Calculated properties

| Crystal | Symmetry | Case | Theory | Remark | Result |
|---|---|---|---|---|---|
| CH3CH2I* → CH3CHI* + H* on Ru(0001) precovered with 2.9 tmm nm⁻² | - | 1.02 nm² cell, tmm: trimethylenemethane | rev-vdW-DF2 | not checked against measurements | reaction energy at infinite separation of the adsorbed species 0.33 eV |
| geminal-silanol-terminated α-quartz SiO2(0001) (9.7 OH nm⁻²) | - | etch step (*O)2SiF(OH) + HF(g) + NH3(g) → (*O)2SiF2 + H2O(g) + NH3(g) (HF replacing OH, with NH3 as the proton's relay), simulation cell of 1.44 nm² | transition-state theory on HSE06-D3(BJ)//r2SCAN+rVV10 with a ωB97M-V cluster correction | r2SCAN+rVV10 missed its lab check on barriers; a higher saddle may lie on the way; a proton is already shared or passed in the adsorbed state; the products lie above the transition state; the saddle covers only a later part of the step; the saddle may be that of another motion | log10 k (k in s⁻¹, reaction from the adsorbed state, 25 °C) 2.7; log10 k (k in s⁻¹, reaction from the adsorbed state, 250 °C) 7.7; log10 k (k in s⁻¹, reaction from the adsorbed state, 600 °C) 10.5 |
| β-Si3N4 | P63/m | interstitial Ir, charge 0, spin 1/2, about C1 symmetry, nucleus: N with 3 Si at 1.74 to 1.79 Å and 1 Ir at 2.43 Å, 2.43 Å from the atom with the most spin | PBEsol on HSE06 geometries | - | isotropic hyperfine parameter A_iso of ¹⁴N 27.6 MHz; dipolar hyperfine coupling T of ¹⁴N (A∥ = A_iso + 2T) 7.36 MHz; CQ(¹⁴N) -1.14 MHz; spin-up minus spin-down electron count in the atom's Voronoi cell 0.143 electrons |
| amorphous Ga-Zn oxide (Ga:Zn = 1:5) | - | Zn atom (bonded to 5 O at 1.98 to 2.30 Å), defect-free, quenched sample 3 | LAK on r2SCAN geometries | such values missed their lab check; a learned potential made the glass; the sign means little, as η is near 1 | zinc-67 quadrupolar coupling C_Q -12.8 MHz |
| reaction Cu(dmap)2(g) + 2 Al(C2H5)3(g) → Cu(s) + 2 Al(C2H5)2(dmap)(g) + 2 C2H4(g) + H2(g) | - | dmap: 1-dimethylamino-2-propoxide | RPBE//rev-vdW-DF2 | this method missed its lab check, putting depositions too far uphill | electronic energy of reaction -2.61 eV; reaction free energy at 200 °C with each gas at 1 bar -3.79 eV; reaction free energy at 300 °C with each gas at 1 bar -3.99 eV; reaction free energy at 400 °C with each gas at 1 bar -4.19 eV |
| monoclinic ZrO2 | - | substitutional As impurity at the O site, oxygen site having 3 zirconium neighbours, mean distance 2.09 Å, excess of spin-up over spin-down worth 1 μB at charge +6 and 0 μB at charge +5, charge +6 relaxed to a metastable form | HSE06 | it has rearranged away from the named sites; one charge is never the lowest (negative U); an unsure charge correction; the host also self-traps holes; from an extrapolated curve; such barriers missed their lab check, and real ones can be far lower | Marcus activation energy for hole capture by the defect in charge state +5 0.29 eV |
| amorphous In-Ga-Zn oxide (In:Ga:Zn = 1:3:6) | - | O atom (bonded to 3 Ga; to 3 Ga and 1 Zn without the defect; 2.32 Å from the defect) at an O vacancy holding one H (charge +1; as H on metal; the missing O was bonded to 1 Ga and 3 Zn; nearest metals Zn at 1.6 Å, Ga at 2.3 Å, Zn at 2.5 Å, Ga at 3.0 Å and Zn at 3.2 Å) | HSE06 on r2SCAN geometries | such values missed their lab check; a learned potential made the glass | electric quadrupole coupling constant C_Q of the O-17 nucleus 6.22 MHz |
| Rh monomer on Au(100) | - | - | transition-state theory on r2SCAN+rVV10 | this method missed its lab check on barriers; the adatom is metastable, as it's lower once it enters or rearranges the surface; functionals disagree on its spin | rate constant k_hop(25 °C) per path, easiest direction 6.6e-07 s⁻¹; rate constant k_hop(100 °C) per path, easiest direction 0.0038 s⁻¹; rate constant k_hop(250 °C) per path, easiest direction 75 s⁻¹; rate constant k_hop(400 °C) per path, easiest direction 18000 s⁻¹ |
| gaseous Hdmap | - | name: 1-dimethylamino-2-propanol | binary-encounter-Bethe (BEB) theory on G0W0 levels//ωB97X-D3(BJ) | not checked against measurements | total EI cross section (70 eV) 18.6 Å²; total EI cross section (100 eV) 18.3 Å²; total EI cross section (200 eV) 14.7 Å²; total EI cross section (500 eV) 8.72 Å²; total EI cross section (1000 eV) 5.30 Å² |
| In-Zn-O in the amorphous phase (In:Zn at. ratio 2:1) | - | O atom (neighbours Zn at 1.90 Å (which has 5 O), In at 2.09 Å (5 O), In at 2.13 Å (6 O), In at 2.25 Å (6 O)), no defects, quench #6 | r²SCAN | not checked against measurements; a learned potential made the glass | initial-state O 1s binding energy relative to the average for oxygen in the defect-free film -0.27 eV |
| amorphous In-Ga oxide (In:Ga = 1:2) | - | O atom (bonded to 3 Ga; 2.72 Å from the defect) at an O vacancy holding two H (charge +2; as one H on metal and a hydroxyl; the missing O was bonded to 3 Ga; nearest metals Ga at 2.0 Å, Ga at 2.1 Å, Ga at 2.3 Å, Ga at 2.8 Å and Ga at 3.1 Å) | HSE06 on r2SCAN geometries | such values missed their lab check; a learned potential made the glass | electric quadrupole coupling constant C_Q of the O-17 nucleus 5.78 MHz |
| Ga7AlAs8 | F-43m | substitutional Sn impurity at the As site, ordered alloy, 16e site, CN = 4 (Ga), mean bond 2.46 Å | r2SCAN with HSE06 band edges | spin-orbit coupling matters here, and is left out; this method missed its lab check | (-1/0) defect level above the top of the valence band 0.30 eV; (-1/0) defect level below the bottom of the conduction band 1.19 eV |
| aqueous cleavage of the Ge-O bond of GeF3-OSi(OH)3 (a cluster model of a silicate of Ge) by water | - | extra explicit H2O: 3, medium: pure water, mechanism: associative | PBE0-D3(BJ)/SMD//B3LYP-D4 | this method missed its lab check | Gibbs free energy of the third intermediate (adduct) relative to the separated reactants at 25 °C -30.3 kJ mol⁻¹; free energy of the adduct INT4 relative to the isolated reactants at 25 °C -13.6 kJ mol⁻¹; ΔG_TS5 vs. separate reactants (Ge-O breaking, H transfer, 25 °C) -7.2 kJ mol⁻¹; product-complex free energy at 25 °C, referenced to the free reactants -32.2 kJ mol⁻¹ |
| N3≡Si• dangling bond near the Si3N4/Al0.25Ga0.75N polar-face interfaces | - | 1.0 Å into the amorphous Si3N4 from interface 2, the N face, (000-1), of Al0.25Ga0.75N against Si3N4, total charge 0, reaction: Si-H + HCl → Si-Cl + H2 | HSE06 | one path at one site in one model; not checked against measurements | E_rel of the initial state (ref. charge-neutral passivated site alone and free HCl) 1.65 eV; energy at the top of the reaction barrier, taking the isolated uncharged passivated site plus HCl in vacuum as zero 2.29 eV; final-state energy EFS measured from the neutral passivated site and gas-phase HCl at infinite separation 1.52 eV; energy of the separated products relative to the separated reactants 0.23 eV |
| NbC | Fm-3m | interstitial Mn | r²SCAN | not checked against measurements | E_sol(Mn) vs. bulk Mn 4.94 eV |
| N on O's site near the interface of SiO2 on Si(001) | - | 0.5 Å into the amorphous SiO2 from interface 2, at a site bonded to 2 Si | HSE06 | one site in one model; shallow levels aren't counted | equilibrium charge state at EF = E_VBM of Si 0.00 e; thermodynamically stable charge state for EF at the Si CBM -1 e |
| polar Pca2₁ ZrO2 with cation-site fractions of 6.25% Zn and 6.25% W | - | zero stress, single Zr28Zn2W2O64 SQS, single domain, axis 1 ∥ long axis, axis 3 ∥ P (fluorite reference) | LDA | not checked against measurements | 33 component of the piezoelectric strain tensor d -3.3 pm/V; 31 component of the piezoelectric strain tensor d -2.4 pm/V; 32 component of the piezoelectric strain tensor d -2.7 pm/V; 15 component of the piezoelectric strain tensor d -2.3 pm/V; 24 component of the piezoelectric strain tensor d 10.2 pm/V; piezoelectric strain coefficient d33,f of a laterally clamped film, along c -5.04 pm/V |
| hydroxylated (001) face of anatase-phase TiO2 bearing 4.7 terminal OH groups per square nanometer | - | Br atom (bonded to Hf, and to Ti of the surface; one of 4 alike) of intact adsorbed HfBr4, areal coverage of 0.78 per square nanometer | r2SCAN ΔSCF on r2SCAN+rVV10 geometries | its lab check passed, but had no case like this; the real surface's full reconstruction is left out | Br 3d5/2 BE (vs. E_vac of the adsorbate-free surface, one-point calibration to experiment) 74.11 eV |
| 4H-SiC | P63mc | pair made of a C-site vacancy and a substitutional O impurity at the C site, C_h–C_k site pair, M(q = +1) = 1 μ_B, M(q = 0) = 0 μ_B | HSE06 | such barriers missed their lab check, and real ones can be far lower | classical thermal barrier for electron capture from the 1D configuration-coordinate model, starting charge state +1 0.46 eV; Marcus barrier height for electron trapping at the defect with charge +1 0.45 eV; Marcus activation energy for hole capture by the defect in charge state 0 0.71 eV |
| AlAs | F-43m | Al-site B in the core of the 90° Al-core Shockley partial, Burgers vector 1/6⟨112⟩, line along ⟨110⟩, glide plane (111), core structure: glide set, with the double-period reconstruction, one defect per 16.1 Å of line | r²SCAN | - | dNN(B), bulk, q = 0 2.17 Å; Löwdin charge of B in the bulk, charge state 0 -0.33 e; relaxation volume in the bulk, charge state 0 -20.9 Å³ |
| amorphous In-Ga-Zn oxide (In:Ga:Zn = 1:1:2) | - | O atom (bonded to 1 In, 1 Ga and 1 Zn; 2.75 Å from the defect) at an O vacancy holding one H (charge +1; as H on metal; the missing O was bonded to 2 Ga and 1 Zn; nearest metals Ga at 1.8 Å, Zn at 2.2 Å, Ga at 2.9 Å, Zn at 3.1 Å and Zn at 3.2 Å) | r²SCAN | such values missed their lab check; a learned potential made the glass; includes a lasting rearrangement of the glass | electric quadrupole coupling constant C_Q of the O-17 nucleus 5.96 MHz; electric-field-gradient (EFG) asymmetry η 0.38 |
| amorphous phase of In-Ga-Zn-O with 4:2:3 cation stoichiometry | - | In atom (neighbours O at 2.09, 2.10 and 2.13 Å; nearest metal Ga at 3.29 Å; 1.86 Å from the defect) with the most spin in its sphere at an O vacancy holding one H (charge 0; as H on metal; the missing O was bonded to 3 In and 1 Zn; nearest metals In at 1.9 Å, In at 2.4 Å, Zn at 2.5 Å, In at 2.6 Å and Zn at 3.6 Å) | r²SCAN | a learned potential made the glass; it may ionize in a larger cell; this form is never the stable one in HSE06 | s-projected atomic spin population (PAW sphere) 0.206 electrons; atomic p spin population (PAW sphere) 0.094 electrons; spin-up minus spin-down d occupation in the atom's PAW sphere -0.006 electrons |
| amorphous phase of In-Ga-Zn-O with 3:2:1 cation stoichiometry | - | O atom (bonded to 3 In and 2 Zn; 3.69 Å from the defect) at interstitial H (charge -1; as a hydroxyl; nearest metals Ga at 2.3 Å, Zn at 2.6 Å, In at 2.7 Å, Ga at 2.7 Å and Ga at 3.0 Å) | r²SCAN | not checked against measurements; a learned potential made the glass; it may ionize in a larger cell; metals trap two of the electrons, and in HSE06 such forms are almost never as stable as charge +1; without the cell's charged background, about 0.2 eV higher per unit of positive charge; with the core hole its sign may differ | initial-state O 1s binding energy relative to the average for oxygen in the defect-free film -0.14 eV; initial-state O 1s core-level binding energy shift relative to the same atom in the defect-free structure -0.04 eV |
| aqueous oxidation of the Si-Si bond of Si(OH)3-SiH2CH3 (a cluster model of carbon-doped silicon) by HO2⁻ | - | stepwise oxidation mechanism, 3 additional explicit waters, etchant concentration 1 mol/L | B3LYP-D4/C-PCM | this method missed its lab check | Gibbs free energy at 25 °C of the upper point relative to the lower point (points taken from the ωB97M-V barrier) 47.0 kJ mol⁻¹ |
| Ge(111) with one Br on each top Ge atom | - | etch step (*Ge)3GeBr + H2O(g) → (*Ge)2GeBr(OH) + *GeH (H2O breaking the Ge-Ge back bond), surface area of 1.25 nm² per cell | r2SCAN+rVV10 | this method missed its lab check on barriers | E(TS) − E(adsorbed state) 2.63 eV; ΔETS (relative to the separated reactants) 2.46 eV; reverse barrier 1.15 eV; maximum energy climb along the reaction path, from any state to a later one 2.63 eV |
| a single In adatom on bare TaC(100) | - | unreacted with the surface | r2SCAN+rVV10 | this method missed its lab check | atomic binding energy to the surface, referenced to the atom in vacuum (positive if bound) 2.47 eV |
| hydroxylated (-111) face of monoclinic-phase HfO2 bearing 2.3 terminal and 2.3 bridging OH groups per square nanometer | - | surface Hf atom (bonded to H and 6 O; 1.6 Å below the adsorbate-free surface's top heavy atom; one of 2 alike) beside the adsorbed product of the step O-H* + SiH3(NSi2H6) → O-SiH3* + disilazane, areal coverage of 0.76 per square nanometer | PBEsol ΔSCF on r2SCAN+rVV10 geometries | its lab check passed, but had no case like this; the product may have lower forms; less sure for a transition metal in a compound | XPS chemical shift of Hf 4f7/2 from the substrate component -0.06 eV |
| N-doped Σ3 (111)[1-10] coherent twin grain boundary of fcc Ir | - | interstitial solute, N/A = 3.12 nm⁻² | r2SCAN + Landauer transport | this method missed its lab check on pure metals' clean boundaries; may not be converged | solute-induced increase in specific grain boundary resistance 0.231 fΩ m²; specific resistance 0.329 fΩ m²; electron reflection coefficient R (mean) 38.3 %; areal Landauer conductance 1.165 ×10¹⁵ S/m² |
| initially bare MgO(100), after adsorbing 11.4 HBr per nm² | - | 1.41 nm² cell | HSE06//r2SCAN+rVV10 | a rebuilt layer, which a real surface needn't reach | shift of the vacuum level from the unmodified surface, relative to the potential deep in the slab 3.22 eV |
| oxidation of the Si–H bond in the SiGe cluster model SiH(GeH3)2–H by H2SO5 in aqueous solution | - | 3 extra explicit H2O, preassociated etchant at 1 mol/L, concerted oxidation | r2SCAN-D4/SMD//B3LYP-D4 | this method missed its lab check | reactant-complex free energy at 25 °C, referenced to the free reactants 33.9 kJ mol⁻¹; GTS − G_reactants (separated reactants) for forming Si-O and H-O, breaking Si-H and O-O and transferring H, at 25 °C 70.6 kJ mol⁻¹; product-complex free energy at 25 °C, referenced to the free reactants -388.9 kJ mol⁻¹ |
| added chlorine atom in amorphous Ru70Ta30 | - | gas-phase Cl2 in equilibrium with the half-filled most stable site, ideal-gas approximation, mean over simulation cells | r²SCAN | not checked against measurements; a most stable site has a host atom moved to another place, and a lower one may have been missed; a learned potential made the glass | log₁₀(p/bar) of the gas at 25 °C 41.9; log₁₀(p/bar) of the gas at 100 °C 35.3; log₁₀(p/bar) of the gas at 400 °C 23.6 |
| ZnO | - | pair made of a substitutional Na impurity at the Zn site and a substitutional Ag impurity at the Zn site, charge state 0, Cs symmetry | r²SCAN | - | mean Na–O distance (defect Na to 4 O neighbours) 2.192 Å; total spin magnetic moment 2 μ_B |